Simulation summary

crystal	case	functional	shortest Pd-C distance (center to ligand) [Å]	longest Pd-C distance (center to ligand) [Å]	Pd-O distance [Å]	Cp-Pd-O angle [degrees]
gaseous PdCp(OH)⁺	doublet, cation of: (cyclopentadienyl)(hydroxo)palladium	ωB97X-D3(BJ)	2.126	2.284	1.852	148
gaseous PdCp(OH)⁻	doublet, anion of: (cyclopentadienyl)(hydroxo)palladium	ωB97X-D3(BJ)	2.206	3.010	2.017	158